r2SCAN run on ordered Co2Hf0.5Zr0.5Si2 (space group P4/mmm), under uniaxial strain of +3.6% in the [110] direction finished: lattice constant a = 3.768 Å, lattice constant c = 9.452 Å, density = 7.650 g/cm³, mean distance to the nearest neighbour = 2.355 Å, shortest distance from Hf to its first shell of neighbours = 2.857 Å, longest distance from Hf to its first shell of neighbours = 3.007 Å